First-principles data

1. low-density a-InGaZnO4 (ρ = 5.24 g/cm³), Ga atom (neighbours O at 1.80, 1.85, 1.86 and 1.87 Å; nearest metal Zn at 2.98 Å; 2.5 Å from the defect) at interstitial H (charge +1; as a hydroxyl; nearest metals Ga at 2.4 Å, Ga at 2.5 Å, Zn at 2.9 Å, Zn at 3.1 Å and Ga at 3.2 Å): HSE06 ΔSCF on r2SCAN geometries (remark: not checked against measurements; a learned potential made the glass; without the cell's charged background, about 0.2 eV higher per unit of positive charge) core-level Ga 2p binding-energy shift (relative to its element's mean in the defect-free film) 0.15 eV